Calculations on the recoil ejection of Mo from the surface of S-modified Mo(100) (1.3 S nm⁻² added to the bare surface) (kick along the outward normal to the Mo atom, which has 9 Mo-Mo and 1 Mo-S bonds to the surface and lies 1.42 Å below the highest atom, 0.79 nm² cell at 0 K, one trajectory after a recoil of 7.485 eV) with r2SCAN molecular dynamics yield a magnetic moment within the Mo's atomic spheres (at 14.84 fs) of 0.29 μB, a magnetic moment within the Mo's atomic spheres (at 28.18 fs) of 2.64 μB, a magnetic moment within the Mo's atomic spheres (at 46.5 fs) of 3.61 μB, a magnetic moment within the Mo's atomic spheres (at 67.99 fs) of 4.08 μB, a magnetic moment within the Mo's atomic spheres (at 93.04 fs) of 4.28 μB and a magnetic moment within the Mo's atomic spheres (at 122.77 fs) of 4.40 μB.